{"formula": "α-BeO", "case": "point defect Pt_{Be}", "xc": "r²SCAN", "dNN(Pt–O) at q = +3 [Å]": 1.89, "distance of the Pt atom from the lattice site, charge +3 [Å]": 0.30, "dNN(Pt–O) at q = +1 [Å]": 1.97, "distance of the Pt atom from the lattice site, charge +1 [Å]": 0.32, "dNN(Pt–O) at q = -1 [Å]": 2.08, "distance of the Pt atom from the lattice site, charge -1 [Å]": 0.10}